Computed values

Q: What does r2SCAN give for Ba3 Ga3 Pb1 Sr2 Zn2 [P$\bar{6}$m2]?
A: The enthalpy of formation is -0.5 eV/atom.

Q: What does rev-vdW-DF2 give for Cl4 K2 N1 Re1 [P4mm]?
A: The enthalpy of formation is -1.3 eV/atom.